DFT results

When V_Ca^{0} in CsCaN3O6 (space group R3) (vs. pure elements, 44 atoms/cell) is calculated with PBEsol, the formation energy E_f is 8.37 eV.
When a neutral Na-on-Hg antisite in CsNaHgTe2 (space group I-4m2) (45-atom cell, from the pure elements) is calculated with r²SCAN, the formation energy E_f is -0.48 eV.